DFT results

DFT (PBEsol) run on SnSeO (P31) finished: volume = 24.5 Å^3/atom